Computed values

N3Ta2 (P-4m2) by r2SCAN meta-GGA → ΔEf -1.2 eV atom⁻¹
CaCuP (P63/mmc) by r2SCAN+rVV10 → volume 18 Å3/atom
Cs2I6Se (Fm-3m) by r2SCAN+rVV10 → ΔEf -0.8 eV atom⁻¹
CdS3Sb (P-1) by r2SCAN+rVV10 → ΔEf -0.4 eV atom⁻¹
BiCaRb (Pnma) by r2SCAN meta-GGA → volume 40 Å3/atom
IInS4Sb2 (C2/m) by HSE06 hybrid DFT → computed minimum direct band gap 1.54 eV
Sc2CF2 (P-3m1) by r2SCAN meta-GGA → volume 13 Å3/atom
Al3Co2Na5O10 (R-3m) by r2SCAN+rVV10 → ΔEf -2.4 eV atom⁻¹